Calculated properties

At the RPBE//r²SCAN+rVV10 level, the reaction HF(g) → F(surface) + 1/2 H2(g) on initially bare Au(111), after adsorbing 27.5 F per nm² (0.87 nm² cell) (remark: r2SCAN+rVV10 missed its lab check; a rebuilt layer, which a real surface needn't reach) shows a mean energy change of the reaction on going from zero to this coverage of 1.41 eV.
According to DFT (r2SCAN), O interstitial defect in a low-density amorphous InGaZnO4 network (4.75 g cm⁻³) (remark: a learned potential made the glass; not checked against measurements; a lower hop is often missed) has a standard deviation over sites of the lowest single-hop barrier (charge -2, the spare oxide ion moves on) of 0.21 eV.